DFT results

- ligand-exchange intermediate for ZrHCl₃(g) + BH₃(g) → ZrH₂Cl₂(g) + BH₂Cl(g), spin singlet, original and newly formed bonds coexisting: ωB97X-D3(BJ) B-Cl internuclear distance for the bond formed in going from reactants to products 1.95 Å, MBO of the B–Cl bond that forms in the reaction 0.76
- an intermediate of the gas-phase ligand exchange WHCl5 + BH3 → WH2Cl4 + BH2Cl, singlet, with both the old and the new bonds: ωB97X-D3(BJ) B-Cl internuclear distance for the bond formed in going from reactants to products 1.87 Å, MBO of the B–Cl bond that forms in the reaction 0.85